Computed values

- CH3N(CH2)CH2C(CH2)O adsorbate on Cu(111): rev-vdW-DF2 smallest bond length between C of the adsorbate and Cu of the surface 2.03 Å, smallest bond length between O of the adsorbate and Cu of the surface 2.10 Å, smallest bond length between N of the adsorbate and Cu of the surface 2.10 Å, longest C-C bond length in the adsorbate 1.52 Å, carbon–oxygen bond length in the adsorbate 1.32 Å, r_max(C–N), adsorbate-internal bonds 1.49 Å